* argutite (germanium(IV) oxide), substitutional silver impurity at the germanium site (Ag_Ge), charge -1, spin 1, about D2h symmetry: hybrid DFT (HSE06) total spin population on the Ag atoms 0.94 electrons, total spin population on the Ge atoms 0.01 electrons, total spin population on the O atoms 1.04 electrons